DFT results

Calculations on the (11-20) surface of AgInSe2 (space group P3m1) (ending in AgInSe2 over AgInSe2) with r2SCAN+rVV10 yield a surface formation energy of 0.2 J/m2.
Calculations on a (10-14)-oriented α-B surface (space group R-3m, No. 166) (terminated by B over B) with r2SCAN yield a surface formation energy of 3.2 J/m2.
With r2SCAN+rVV10, we obtain for a (010)-oriented monoclinic C10H12Br4N2Pb surface (space group C2/m, No. 12) (terminated by 2 H over 2 C, C2H2, 2 C and N2H2Br2) a surface formation energy of 0.2 J/m2.
Calculations on the (001) facet of orthorhombic BaY4S6 (barium yttrium sulfide) (space group Cmcm, No. 63) (terminated by a half layer of BaS over S) with r2SCAN yield a surface formation energy of 0.7 J/m2.
With r2SCAN+rVV10, we obtain for the (110) surface of TmSb (space group Fm-3m) (ending in half a plane of TmSb over TmSb) a surface formation energy of 1.1 J/m2.
Calculations on a (0001)-oriented hexagonal Er surface (space group P63/mmc, No. 194) (terminated by Er over Er) with r2SCAN yield a surface formation energy of 1.1 J/m2.
With r2SCAN+rVV10, we obtain for a (1-10)-oriented triclinic C22H18CuN10O14S4 surface (space group P-1, No. 2) (terminated by O over a half layer of O2N2H2, H, C2O and N) a surface formation energy of 0.1 J/m2.
Calculations on a (101)-oriented tetragonal CsHF2 surface (terminated by a half layer of Cs over F) with r2SCAN yield a surface formation energy of 0.2 J/m2.
With r2SCAN, we obtain for the (10-11) facet of trigonal HfCu2P2 (hafnium copper phosphide) (space group P-3m1, No. 164) (terminated by Cu over P) a surface formation energy of 0.7 J/m2.
Calculations on the (001) surface of C13H10CdFNO5 (space group P-1) (ending in H over CHF, 2 C and 2 C) with r2SCAN+rVV10 yield a surface formation energy of 0.1 J/m2.
With r2SCAN, we obtain for the (100) surface of Y2SiSe (space group I41/amd) (ending in Y2SiSe over Y2SiSe) a surface formation energy of 0.7 J/m2.
Calculations on a (100)-oriented cubic Sr-Rh compound Sr8Rh5 surface (space group Pm-3m, No. 221) (terminated by a half layer of Rh over 4 Sr) with r2SCAN yield a surface formation energy of 0.7 J/m2.
Calculations on the (100) facet of monoclinic SnRuTe (tin ruthenium telluride) (space group P21/c, No. 14) (terminated by Sn over Ru) with r2SCAN yield a surface formation energy of 1.0 J/m2.
Calculations on the (100) surface of DyAuAl (space group Pnma) (ending in Dy over Al) with r2SCAN yield a surface formation energy of 1.4 J/m2.
With r2SCAN+rVV10, we obtain for the (130) surface of Hg3Te2Se (space group Imm2) (ending in half a plane of Hg over Te2Se) a surface formation energy of 0.2 J/m2.
With r2SCAN+rVV10, we obtain for the (100) facet of orthorhombic Ba2BiAlS5 (barium bismuth aluminum sulfide) (space group Cmc21, No. 36) (terminated by Ba2BiAlS5 over Ba2BiAlS5) a surface formation energy of 0.8 J/m2.
Calculations on a (211)-oriented body-centered cubic Ba surface (terminated by Ba over Ba) with r2SCAN yield a surface formation energy of 0.4 J/m2.
With r2SCAN, we obtain for the (001) facet of monoclinic NiPd3Si4 (nickel palladium silicide) (space group P21/m, No. 11) (terminated by Si over Pd, Pd, Si, Si and Ni) a surface formation energy of 1.6 J/m2.
With r2SCAN+rVV10, we obtain for the (110) facet of tetragonal Al2SnTe (aluminum tin telluride) (space group I-42d, No. 122) (terminated by Al2SnTe over Al2SnTe) a surface formation energy of 0.7 J/m2.
With r2SCAN, we obtain for the (021) facet of orthorhombic YSc4O (yttrium scandium oxide) (space group Cmcm, No. 63) (terminated by Y over Sc) a surface formation energy of 1.1 J/m2.
With r2SCAN, we obtain for a (210)-oriented cubic SrMoO3 surface (terminated by a half layer of SrO over MoO2) a surface formation energy of 1.6 J/m2.
With r2SCAN, we obtain for a (111)-oriented Heusler Ru2NbAl surface (terminated by a half layer of Nb over Ru) a surface formation energy of 3.3 J/m2.
Calculations on the (001) facet of tetragonal Cu3Si (copper silicide) (space group I4/mmm, No. 139) (terminated by a half layer of CuSi over 2 Cu) with r2SCAN yield a surface formation energy of 1.7 J/m2.
With r2SCAN, we obtain for a (10-11)-oriented hexagonal Sc-Fe-Al compound Sc2Fe3Al surface (space group P63/mmc, No. 194) (terminated by a half layer of Al over ScFe) a surface formation energy of 2.0 J/m2.